Computed values

ordered Mg0.75Cd0.25Te (P-43m), point defect Zn_i, an ordered alloy, with the pure elements as reservoirs by hybrid DFT (HSE06) (remark: a lower state may be missing; not checked against measurements) → defect formation energy with EF halfway between the VBM and CBM 1.23 eV, lowest-formation-energy charge state at midgap 2 e, ΔEf(q = +2) with the Fermi energy at the VBM -1.52 eV, ΔEf(q = 0) with the Fermi energy at the VBM 1.82 eV